- a free-standing (100) film of 6 cation layers cut from polar orthorhombic (Pca21) ZrO2, polar axis c, 1×2 cell, bare, doped with 1 Ca for Zr and 1 O vacancy per 51 Å² cell, dopants in the outermost cation layer: PBEsol on r2SCAN+rVV10 geometries (remark: the same calculation in r2SCAN+rVV10 missed its lab check; the doped film is only metastable; the doped film is only metastable with the dopants in the middle; includes a rearrangement of a face with the dopants in the middle) segregation energy from the film's middle (negative if favorable) -1.164 eV per Ca